Simulation summary

PBEsol on rescaled r2SCAN geometries predicts that a free-standing 0.86 nm thick (010) film of PdSi (Pnma) (5 atomic layers) has a g(EF), electronic density of states per atom at the Fermi level of 0.432 states/(eV atom).
DFT-PBEsol gives Al randomly substituted for Co in AlCo (Pm-3m) (defect site fraction 6.1/100 overall, 12% on Co sites, spin-polarized with FM initial guess) a g(EF), electronic density of states per atom at the Fermi level of 0.53 states/(eV atom).
r2SCAN on PBEsol geometries predicts that W randomly substituted for Rh in Rh (Fm-3m) (concentration of 2.9 per 100 host sites) has a g(EF), electronic density of states per atom at the Fermi level of 1.1 states/(eV atom).
DFT-r2SCAN gives a freestanding 0.64 nm thick membrane with (111) surface orientation, made of AlNb3 (Pm-3n) (9 atomic planes thick, aluminum outermost on each side) a g(EF), electronic density of states per atom at the Fermi level of 0.856 states/(eV atom).
LDA on PBEsol geometries predicts that randomly located oxygen interstitial defects (O_i) in AlMo3 (Pm-3n) (concentration of 12.0 per 100 host sites) has a g(EF), electronic density of states per atom at the Fermi level of 0.53 states/(eV atom).
DFT-r2SCAN gives a free-standing 0.64 nm diameter [10-10] nanowire of Pd2Al3 (P-3m1) (15 atoms per repeat, as Al9Pd6) (remark: partly reconstructed from the ideal cut) a g(EF), electronic density of states per atom at the Fermi level of 0.477 states/(eV atom).
r2SCAN on PBEsol geometries gives Ta54Al36N10 in the amorphous state (generated by melt quenching) (remark: a learned potential made the glass) an electronic DOS N(εF) per atom of 0.48 states/(eV atom).
RPBE on rescaled r2SCAN geometries gives a free-standing 0.22 nm thick (0001) film of Re (P63/mmc) (1 atomic layer) (remark: the relaxation wasn't fully converged) a g(EF), electronic density of states per atom at the Fermi level of 1.36 states/(eV atom).
DFT-PBEsol predicts that Co randomly substituted for Si in CoSi (P213) (defect site fraction 3.1/100 overall, 6% on Si sites, spin-polarized with FM initial guess) has a g(EF), electronic density of states per atom at the Fermi level of 0.55 states/(eV atom).
PBEsol + non-self-consistent spin-orbit coupling on rescaled r2SCAN geometries gives a free-standing 0.44 nm diameter [0001] nanowire of Pt2Al3 (P-3m1) (5 atoms per repeat, as Al3Pt2) a g(EF), electronic density of states per atom at the Fermi level of 0.165 states/(eV atom).
RPBE on rescaled r2SCAN geometries gives a free-standing 1.06 nm diameter [001] nanowire of Al3Ti (I4/mmm) (D022 structure, 48 atoms per repeat, as Al36Ti12) (remark: partly reconstructed from the ideal cut; functionals differ widely on its moments) a g(EF), electronic density of states per atom at the Fermi level of 0.434 states/(eV atom).
DFT-PBEsol predicts that W randomly substituted for Al in Al (Fm-3m) (concentration of 5.8 per 100 host sites) has a g(EF), electronic density of states per atom at the Fermi level of 0.41 states/(eV atom).
r2SCAN on PBEsol geometries gives Ir30Ta45N25 in the amorphous state (generated by melt quenching) (remark: a learned potential made the glass) an electronic DOS N(εF) per atom of 0.45 states/(eV atom).
PBEsol + non-self-consistent spin-orbit coupling on rescaled r2SCAN geometries predicts that a freestanding [100]-oriented nanowire, 0.45 nm in diameter, of Pt2Si (I4/mmm) (modeled as a periodic Pt2Si2 cell of 4 atoms) has a smeared DOS at EF (Fermi level inside the gap) of 0.375 states/(eV atom).
RPBE on rescaled r2SCAN geometries gives a free-standing 1.03 nm thick (100) film of OsSi (Pm-3m) (7 atomic layers, both faces Si-terminated) (remark: functionals differ widely on its moments) a g(EF), electronic density of states per atom at the Fermi level of 0.756 states/(eV atom).
r2SCAN on PBEsol geometries predicts that Sn randomly substituted for Al in Al2Cu (I4/mcm) (concentration 37% on the aluminum sublattice, 24.8 per 100 sites overall) has a g(EF), electronic density of states per atom at the Fermi level of 0.26 states/(eV atom).
PBEsol on rescaled r2SCAN geometries predicts that a freestanding 4.28 nm thick membrane with (010) surface orientation, made of Si2Ti (Cmcm) (slab of 31 atomic layers cleaved to leave Si 1.99 Å above the underlying Ti plane on each face) has a g(EF), electronic density of states per atom at the Fermi level of 0.341 states/(eV atom).
PBEsol on rescaled r2SCAN geometries predicts that a freestanding [001]-oriented nanowire, 0.84 nm in diameter, of Si2Zr (Cmcm) (modeled as a periodic Zr4Si8 cell of 12 atoms) has a g(EF), electronic density of states per atom at the Fermi level of 0.818 states/(eV atom).
r2SCAN on PBEsol geometries gives Mo36Si54C10 in the amorphous state (generated by melt quenching) (remark: some light atoms bonded to each other; a learned potential made the glass) an electronic DOS N(εF) per atom of 0.40 states/(eV atom).
PBEsol on rescaled r2SCAN geometries gives a freestanding 1.86 nm thick membrane with (101) surface orientation, made of Al3Ru2 (I4/mmm) (31 atomic layers, symmetric Al termination, as-cut d12 = 0.58 Å to the subsurface Al layer) a g(EF), electronic density of states per atom at the Fermi level of 0.377 states/(eV atom).
r2SCAN on PBEsol geometries predicts that randomly placed Ag atoms on Cu sites in Cu (Fm-3m) (12.0 per 100 lattice sites) has a g(EF), electronic density of states per atom at the Fermi level of 0.28 states/(eV atom).
LDA on PBEsol geometries gives Ru randomly substituted for Ti in NTi (Fm-3m) (concentration 6% on the titanium sublattice, 2.9 per 100 sites overall) a g(EF), electronic density of states per atom at the Fermi level of 0.42 states/(eV atom).